Simulation summary

Calculations on an interstitial He atom in cubic trinickel aluminide [Pm-3m, no. 221] (p(He) = 1 bar, compound formation neglected) with r2SCAN (remark: not checked against measurements; run without spin, though r2SCAN would give the crystal moments) yield a common logarithm of the equilibrium He-to-host atom ratio in solid solution at 100 °C of -64.8, a common logarithm of the equilibrium He-to-host atom ratio in solid solution at 400 °C of -38.6 and a common logarithm of the equilibrium He-to-host atom ratio in solid solution at 800 °C of -26.4.
With PBEsol on rescaled r²SCAN geometries, we obtain for an interstitial He atom in orthorhombic rhodium monosilicide [Pnma, no. 62] (p(He) = 1 bar, compound formation neglected) (remark: not checked against measurements) a common logarithm of the equilibrium He-to-host atom ratio in solid solution at 100 °C of -56.2, a common logarithm of the equilibrium He-to-host atom ratio in solid solution at 400 °C of -34.2 and a common logarithm of the equilibrium He-to-host atom ratio in solid solution at 800 °C of -24.0.